Calculations on a nanosheet of monoclinic HfPtS3Se (Pm) (1 ML) with LDA yield a cleavage energy of 0.30 J/m2.
With vdW-DF3-opt1, we obtain for the Mo(Zn) defect in chalcopyrite-type ZnSnP2 (site fraction 1/8) (remark: doubtful: it includes the strain energy of another functional's geometry) a substitution energy of 1.73 eV.
With HSE06, we obtain for tetragonal BaMg2AgGa (100) (I4mm) (7.0 Å thick film) (remark: doubtful) a density of states within about 0.2 eV of the Fermi level of 0.657 states/eV per atom.
Calculations on ScPd4Ga2Al (R-3m) with PET-OMat-S (machine-learned potential) yield a bulk modulus of 129 GPa.